AuSrBaSb in F-43m by r²SCAN+rVV10 and r²SCAN (remark: signs depend on the cell's orientation) → piezoelectric polarisation per unit strain, e14 0.09 C/m2
Ca2TiO9P2 in Cc by r2SCAN (remark: signs depend on the cell's orientation) → piezoelectric polarisation per unit strain, e31 -0.55 C/m2, piezoelectric polarisation per unit strain, e32 -0.48 C/m2, piezoelectric polarisation per unit strain, e33 -1.67 C/m2, piezoelectric polarisation per unit strain, e35 -0.22 C/m2
Ga3AsTe2Se in Cm by r²SCAN+rVV10 and r²SCAN (remark: signs depend on the cell's orientation) → piezoelectric polarisation per unit strain, e31 0.05 C/m2, piezoelectric polarisation per unit strain, e32 0.15 C/m2, piezoelectric polarisation per unit strain, e33 0.10 C/m2, piezoelectric polarisation per unit strain, e35 0.01 C/m2
GaInZnSe2S2 in P1 by r2SCAN (remark: signs depend on the cell's orientation) → piezoelectric polarisation per unit strain, e21 0.00 C/m2, piezoelectric polarisation per unit strain, e22 0.01 C/m2, piezoelectric polarisation per unit strain, e23 0.01 C/m2, piezoelectric polarisation per unit strain, e24 0.07 C/m2, piezoelectric polarisation per unit strain, e25 0.14 C/m2, piezoelectric polarisation per unit strain, e26 -0.01 C/m2
CaP2N4 in Cc by r2SCAN (remark: signs depend on the cell's orientation) → piezoelectric polarisation per unit strain, e11 1.21 C/m2, piezoelectric polarisation per unit strain, e12 -0.17 C/m2, piezoelectric polarisation per unit strain, e13 -0.26 C/m2, piezoelectric polarisation per unit strain, e15 -0.29 C/m2, piezoelectric polarisation per unit strain, e24 -0.64 C/m2, piezoelectric polarisation per unit strain, e26 -0.11 C/m2
DyCsSiS4 in P2_12_12_1 by r²SCAN+rVV10 and r²SCAN (remark: signs depend on the cell's orientation) → piezoelectric polarisation per unit strain, e14 0.00 C/m2, piezoelectric polarisation per unit strain, e25 0.02 C/m2, piezoelectric polarisation per unit strain, e36 -0.04 C/m2
ordered Ga0.75Al0.25P in I-42m by r2SCAN (remark: signs depend on the cell's orientation) → piezoelectric polarisation per unit strain, e14 0.10 C/m2, piezoelectric polarisation per unit strain, e36 0.10 C/m2
KHC4O4Cl2 in P1 by r2SCAN (remark: signs depend on the cell's orientation) → piezoelectric polarisation per unit strain, e31 -0.15 C/m2, piezoelectric polarisation per unit strain, e32 -0.15 C/m2, piezoelectric polarisation per unit strain, e33 -0.32 C/m2, piezoelectric polarisation per unit strain, e34 -0.05 C/m2, piezoelectric polarisation per unit strain, e35 0.00 C/m2, piezoelectric polarisation per unit strain, e36 -0.03 C/m2